According to DFT (r2SCAN), ordered Hf0.75Ti0.25O2 (I-42m) has an electronic permittivity by r2SCAN of 5.00. According to DFT (r2SCAN), ZrSn4O10 (P-1) has an electronic permittivity by r2SCAN of 4.16. At the DFT (r2SCAN) level, strontium metagermanate (P2_1/c) shows an electronic permittivity by r2SCAN of 3.08. At the DFT (r2SCAN) level, the lutetium zirconium oxide Lu4Zr3O12 (P-1) shows an electronic permittivity by r2SCAN of 4.30. According to DFT (r2SCAN), perovskite bismuth indate (Pna2_1) has an electronic permittivity by r2SCAN of 5.44. At the DFT (r2SCAN) level, CaBiO2Cl (P2_1/m) shows an electronic permittivity by r2SCAN of 3.84. According to DFT (r2SCAN), R-13B1 (P2_1/c) has an electronic permittivity by r2SCAN of 2.18. According to DFT (r2SCAN), NASICON-type TlTi2(PO4)3 has an electronic permittivity by r2SCAN of 3.92. According to DFT (r2SCAN), BaGaAlSe4 (P4/nbm) has an electronic permittivity by r2SCAN of 5.18. At the DFT (r2SCAN) level, Cs2GeTe3O12 (R-3m) shows an electronic permittivity by r2SCAN of 3.77. At the DFT (r2SCAN) level, CdGaSbSe (Pca2_1) shows an electronic permittivity by r2SCAN of 9.57. According to DFT (r2SCAN), the barium lanthanum oxide Ba3La4O9 (R3) has an electronic permittivity by r2SCAN of 3.96. At the DFT (r2SCAN) level, the barium tantalum oxide Ba3Ta2O8 (R-3m) shows an electronic permittivity by r2SCAN of 3.46. At the DFT (r2SCAN) level, AlGeSe3 (P-31m) shows an electronic permittivity by r2SCAN of 7.19. At the DFT (r2SCAN) level, Na2Y2(PO4)2(SO4) (Cc) shows an electronic permittivity by r2SCAN of 2.50. According to DFT (r2SCAN), B16PoSe15 (Cm) has an electronic permittivity by r2SCAN of 6.99. At the DFT (r2SCAN) level, the zinc tantalum oxide Zn3Ta2O8 (C2/c) shows an electronic permittivity by r2SCAN of 4.12. At the DFT (r2SCAN) level, ZnSnAsP (I2_12_12_1) shows an electronic permittivity by r2SCAN of 11.94. According to DFT (r2SCAN), the sodium gallium sulfide Na3GaS3 (P2_1/c) has an electronic permittivity by r2SCAN of 3.66. At the DFT (r2SCAN) level, monoclinic GeP (C2/m) shows an electronic permittivity by r2SCAN of 11.24. According to DFT (r2SCAN), the barium cadmium arsenide Ba2CdAs2 (Ibam) has an electronic permittivity by r2SCAN of 8.96. According to DFT (r2SCAN), Cd3Se2S (Cc) has an electronic permittivity by r2SCAN of 6.20. At the DFT (r2SCAN) level, Be2Sn2As3P (C2) shows an electronic permittivity by r2SCAN of 11.05. According to DFT (r2SCAN), the bismuth scandium oxide BiScO4 (P2/c) has an electronic permittivity by r2SCAN of 5.45.